Relaxed structures from a DFT study of Nb on Ga's site in GaP (F-43m)

They can include metastable forms, forms that only their symmetry keeps from distorting, and reference structures, such as a clean host or a free molecule. Many lattices were held, and may come from another functional. Learned potentials proposed many of the starting structures, and made any amorphous part.

A supercell with the defect (107 Ga, 1 Nb and 108 P atoms, charge +2), relaxed in r2SCAN:
216
Lattice="0 0 16.3558 0 16.3559 0 -16.3559 0 0" pbc="T T T"
Ga -10.883 0 0
Ga -5.474 0 0
Ga -8.178 2.73 0
Ga -2.769 2.77 0.047
Ga -5.457 5.457 0.007
Ga 0 5.474 0
Ga -13.626 8.178 0
Ga -8.177 8.178 0
Ga -2.73 8.178 0
Ga -10.898 10.898 0.007
Ga 0 10.883 0
Ga -13.586 13.587 0.044
Ga -8.178 13.626 0
Nb -16.342 16.35 0.012
P -14.968 1.398 1.387
P -9.536 1.364 1.365
P -4.111 1.366 1.365
P -12.26 4.096 1.371
P -6.819 4.092 1.363
P -1.366 4.112 1.366
P -14.991 6.82 1.365
P -9.54 6.816 1.365
P -4.092 6.819 1.363
P -12.264 9.538 1.363
P -6.815 9.541 1.365
P -1.364 9.536 1.364
P -14.99 12.247 1.365
P -9.538 12.264 1.363
P -4.094 12.262 1.371
P -12.247 14.991 1.365
P -6.82 14.991 1.364
P -1.391 14.973 1.383
Ga -8.178 0 2.73
Ga -10.894 2.726 2.726
Ga -5.469 2.74 2.739
Ga -13.63 5.462 2.726
Ga -8.179 5.455 2.729
Ga -2.74 5.469 2.739
Ga -10.901 8.177 2.729
Ga -5.455 8.18 2.729
Ga 0 8.178 2.73
Ga -13.617 10.888 2.739
Ga -8.177 10.901 2.729
Ga -2.726 10.894 2.726
Ga -10.889 13.617 2.739
Ga -5.462 13.63 2.726
Ga -2.772 0.048 2.772
Ga -0.048 2.775 2.774
Ga -16.311 13.586 2.77
Ga -13.585 16.313 2.771
P -12.261 1.371 4.094
P -6.819 1.363 4.092
P -1.365 1.366 4.111
P -14.985 4.096 4.096
P -9.541 4.09 4.09
P -4.093 4.093 4.092
P -12.266 6.815 4.09
P -6.816 6.816 4.09
P -1.363 6.819 4.092
P -14.992 9.538 4.092
P -9.54 9.54 4.09
P -4.09 9.542 4.09
P -12.263 12.263 4.092
P -6.815 12.266 4.09
P -1.371 12.262 4.093
P -14.99 14.991 4.11
P -9.538 14.992 4.092
P -4.094 14.985 4.094
Ga -5.459 0.006 5.459
Ga 0 0 5.473
Ga -13.63 2.726 5.462
Ga -8.18 2.729 5.455
Ga -2.74 2.74 5.468
Ga -10.903 5.454 5.453
Ga -5.457 5.457 5.457
Ga -0.007 5.459 5.459
Ga -13.627 8.177 5.455
Ga -8.178 8.178 5.454
Ga -2.729 8.18 5.455
Ga -16.349 10.898 5.458
Ga -10.899 10.899 5.457
Ga -5.454 10.903 5.453
Ga -13.617 13.617 5.468
Ga -8.177 13.627 5.455
Ga -2.726 13.63 5.461
Ga -10.897 16.349 5.458
P -14.991 1.365 6.82
P -9.54 1.364 6.815
P -4.093 1.363 6.819
P -12.266 4.09 6.815
P -6.816 4.09 6.816
P -1.363 4.092 6.819
P -14.991 6.816 6.815
P -9.541 6.815 6.815
P -4.09 6.816 6.816
P -12.266 9.54 6.816
P -6.815 9.541 6.815
P -1.364 9.541 6.815
P -14.992 12.264 6.818
P -9.54 12.266 6.816
P -4.09 12.266 6.814
P -12.264 14.992 6.819
P -6.815 14.991 6.815
P -1.364 14.991 6.82
Ga -13.626 0 8.178
Ga -8.178 -0.001 8.178
Ga -2.73 0 8.178
Ga -10.901 2.729 8.176
Ga -5.455 2.729 8.18
Ga 0 2.73 8.178
Ga -13.627 5.455 8.176
Ga -8.178 5.454 8.178
Ga -2.729 5.455 8.18
Ga -10.902 8.178 8.178
Ga -5.454 8.178 8.178
Ga 0 8.178 8.178
Ga -13.627 10.901 8.179
Ga -8.178 10.902 8.178
Ga -2.729 10.901 8.176
Ga -10.901 13.627 8.179
Ga -5.455 13.627 8.176
Ga 0 13.626 8.178
P -12.264 1.363 9.537
P -6.814 1.363 9.542
P -1.365 1.365 9.536
P -14.993 4.092 9.537
P -9.54 4.09 9.54
P -4.09 4.09 9.542
P -12.266 6.816 9.54
P -6.815 6.815 9.541
P -1.364 6.814 9.542
P -14.991 9.541 9.541
P -9.541 9.541 9.541
P -4.09 9.54 9.54
P -12.266 12.266 9.541
P -6.816 12.266 9.54
P -1.363 12.264 9.537
P -14.991 14.992 9.536
P -9.541 14.991 9.541
P -4.092 14.993 9.537
Ga -10.897 0.006 10.897
Ga 0 0 10.882
Ga -13.617 2.74 10.887
Ga -8.176 2.729 10.9
Ga -2.726 2.726 10.895
Ga -16.349 5.457 10.898
Ga -10.899 5.457 10.899
Ga -5.454 5.453 10.902
Ga -13.627 8.18 10.901
Ga -8.178 8.178 10.902
Ga -2.729 8.176 10.9
Ga -10.903 10.903 10.902
Ga -5.457 10.899 10.899
Ga -0.006 10.897 10.897
Ga -13.63 13.63 10.894
Ga -8.179 13.627 10.901
Ga -2.74 13.617 10.887
Ga -5.457 16.349 10.898
P -14.99 1.366 12.245
P -1.366 14.991 12.245
P -9.537 1.363 12.263
P -4.091 1.37 12.265
P -12.263 4.093 12.263
P -6.814 4.09 12.266
P -1.37 4.091 12.264
P -14.993 6.819 12.264
P -9.54 6.816 12.266
P -4.09 6.814 12.266
P -12.266 9.542 12.266
P -6.816 9.54 12.266
P -1.363 9.537 12.264
P -14.985 12.262 12.261
P -9.542 12.266 12.266
P -4.093 12.264 12.263
P -12.262 14.985 12.261
P -6.819 14.993 12.264
Ga -13.584 0.048 13.583
Ga -8.178 0 13.626
Ga -10.887 2.74 13.616
Ga -5.461 2.726 13.63
Ga -16.308 2.77 13.586
Ga -13.616 5.469 13.615
Ga -8.176 5.455 13.627
Ga -2.726 5.461 13.63
Ga -10.901 8.18 13.627
Ga -5.455 8.176 13.627
Ga 0 8.178 13.626
Ga -13.63 10.895 13.63
Ga -8.18 10.901 13.627
Ga -2.74 10.888 13.616
Ga -10.895 13.63 13.63
Ga -5.468 13.617 13.616
Ga -0.048 13.584 13.583
Ga -2.769 16.309 13.586
P -12.244 1.366 14.99
P -6.82 1.365 14.991
P -1.37 1.371 14.985
P -14.99 4.112 14.99
P -9.537 4.092 14.993
P -4.091 4.091 14.985
P -12.264 6.819 14.993
P -6.814 6.814 14.992
P -1.365 6.82 14.991
P -14.992 9.536 14.991
P -9.541 9.541 14.992
P -4.092 9.537 14.993
P -1.365 12.245 14.99
P -12.262 12.262 14.985
P -6.819 12.264 14.993
P -14.972 14.972 14.964
P -9.536 14.991 14.991
P -4.111 14.991 14.99
Ga -13.582 2.775 16.308
Ga -10.896 5.46 16.349
Ga -5.459 10.897 16.35
Ga -2.772 13.584 16.308
